Ca4Al2Si2O11 in #167 by r2SCAN -> density ρ 3.62 g/cm3, energy relative to competing phases 38 meV/atom, E_coh per atom 6.24 eV atom⁻¹
potassium metaplumbate in #36 by r2SCAN+rVV10 -> density ρ 5.08 g/cm3, energy relative to competing phases 46 meV/atom, E_coh per atom 3.67 eV atom⁻¹
barium cadmium tantalate in #164 by r2SCAN -> density ρ 7.84 g/cm3, energy relative to competing phases -50 meV/atom, E_coh per atom 6.28 eV atom⁻¹
Co5Al4Ge in R-3m by r2SCAN -> density ρ 6.89 g/cm3, energy relative to competing phases 15 meV/atom, E_coh per atom 4.62 eV atom⁻¹, N(E_F) 0.22 per eV per atom
La2CdO2 in #139 by r2SCAN -> density ρ 6.10 g/cm3, energy relative to competing phases 24 meV/atom, E_coh per atom 5.49 eV atom⁻¹, N(E_F) 0.55 per eV per atom
calcium ethanedioate in #53 by r2SCAN -> density ρ 1.95 g/cm3, energy relative to competing phases 70 meV/atom, E_coh per atom 6.06 eV atom⁻¹
wurtzite-derived orthorhombic zinc tin nitride in #33 by r2SCAN+rVV10 -> density ρ 6.58 g/cm3, energy relative to competing phases -104 meV/atom, E_coh per atom 3.81 eV atom⁻¹
InZr4N3 in #194 by r2SCAN -> density ρ 7.36 g/cm3, energy relative to competing phases -3 meV/atom, E_coh per atom 6.52 eV atom⁻¹, N(E_F) 0.25 per eV per atom
InAsS4 in #10 by r2SCAN+rVV10 -> density ρ 4.14 g/cm3, energy relative to competing phases 208 meV/atom, E_coh per atom 3.19 eV atom⁻¹
C5A3 in #36 by r2SCAN -> density ρ 3.06 g/cm3, energy relative to competing phases 0 meV/atom, E_coh per atom 6.18 eV atom⁻¹; vs experiment: density 3067 kg/m³ (X-ray density)
NaMn3(CO3)4 in #155 by r2SCAN+U -> density ρ 3.32 g/cm3, energy relative to competing phases 19 meV/atom, N(E_F) 0.25 per eV per atom
SrPd2Al5 in #99 by r2SCAN -> density ρ 4.66 g/cm3, energy relative to competing phases 71 meV/atom, E_coh per atom 4.08 eV atom⁻¹, N(E_F) 0.42 per eV per atom
TiV2O4 in #74 by r2SCAN+U -> density ρ 4.59 g/cm3, energy relative to competing phases 56 meV/atom
BaSrLaBiO6 in #2 by r2SCAN+rVV10 -> density ρ 6.80 g/cm3, energy relative to competing phases 11 meV/atom, E_coh per atom 5.46 eV atom⁻¹
TiTa3N4 in #221 by r2SCAN -> density ρ 12.96 g/cm3, energy relative to competing phases 263 meV/atom, E_coh per atom 7.17 eV atom⁻¹, N(E_F) 0.41 per eV per atom
HgSb4Te7 in P-3m1 by HSE06+D3 -> density ρ 7.38 g/cm3, energy relative to competing phases 16 meV/atom
yttrium sesquisulfide in #12 by r2SCAN -> density ρ 3.55 g/cm3, energy relative to competing phases 86 meV/atom, E_coh per atom 5.74 eV atom⁻¹; vs experiment: Y2S3 (P21/m): cohesive energy 5.91 eV per atom (heats of formation); Y2S3 (monoclinic, P21/m): density 3.87 g/cm³ (theoretical density)
Cs3AuGe4 in Pmmn by r2SCAN -> density ρ 4.99 g/cm3, energy relative to competing phases -54 meV/atom, E_coh per atom 2.97 eV atom⁻¹
rhombohedral bismuth triselenide by r2SCAN+rVV10 -> density ρ 7.48 g/cm3, energy relative to competing phases -72 meV/atom, E_coh per atom 3.08 eV atom⁻¹; vs experiment: density 7.51 g/cm³ (298 K), cohesive energy 2.62 eV per atom (heats of formation)
bismuth copper oxytelluride in #129 by r2SCAN -> density ρ 8.84 g/cm3, energy relative to competing phases 24 meV/atom, E_coh per atom 3.42 eV atom⁻¹
NiOsF6 in #148 by r2SCAN -> density ρ 6.18 g/cm3, energy relative to competing phases 4 meV/atom, E_coh per atom 4.26 eV atom⁻¹
CsCl-type calcia by r2SCAN -> density ρ 3.81 g/cm3, energy relative to competing phases 477 meV/atom, E_coh per atom 5.20 eV atom⁻¹; vs experiment: CaO (Fm-3m): cohesive energy 1062.5 kJ/mol (298 K, enthalpy of atomisation at 298.15 K); CaO (lime, cubic, Fm-3m): density 3.4 g/cm³
Ba3Al3N5 in #2 by r2SCAN -> density ρ 5.24 g/cm3, energy relative to competing phases 42 meV/atom, E_coh per atom 4.89 eV atom⁻¹
Al2CO in R-3m by r2SCAN -> density ρ 3.44 g/cm3, energy relative to competing phases 85 meV/atom, E_coh per atom 5.83 eV atom⁻¹; vs experiment: Al2CO (wurtzite type, P63mc): density 3.09 g/cm³ (X-ray density, x-ray diffraction)
Y6IrCd5 in #71 by r2SCAN -> density ρ 7.18 g/cm3, energy relative to competing phases -3 meV/atom, E_coh per atom 3.59 eV atom⁻¹, N(E_F) 0.62 per eV per atom
ScHf in P-3m1, no spin by r2SCAN -> density ρ 7.91 g/cm3, E_coh per atom 5.17 eV atom⁻¹, N(E_F) 1.498 per eV per atom
Er4UC4 in #12 by r2SCAN -> density ρ 10.08 g/cm3, energy relative to competing phases 11 meV/atom, N(E_F) 0.37 per eV per atom
NaInSnO4 in #26 by r2SCAN+rVV10 -> density ρ 6.25 g/cm3, energy relative to competing phases -6 meV/atom, E_coh per atom 4.62 eV atom⁻¹
Mg2IrCu3 in #166 by r2SCAN -> density ρ 8.26 g/cm3, energy relative to competing phases -18 meV/atom, E_coh per atom 3.92 eV atom⁻¹, N(E_F) 0.42 per eV per atom
SrAg4Cd in #187 by r2SCAN -> density ρ 7.85 g/cm3, energy relative to competing phases 9 meV/atom, E_coh per atom 2.58 eV atom⁻¹, N(E_F) 0.41 per eV per atom
dilithium molybdate in #148 by r2SCAN -> density ρ 3.07 g/cm3, energy relative to competing phases -61 meV/atom, E_coh per atom 5.20 eV atom⁻¹; vs experiment: density 3.03 g/cm³ (single crystal)
Ta6Nb5Rh in #71 by r2SCAN -> density ρ 13.03 g/cm3, energy relative to competing phases 19 meV/atom, E_coh per atom 7.23 eV atom⁻¹, N(E_F) 0.93 per eV per atom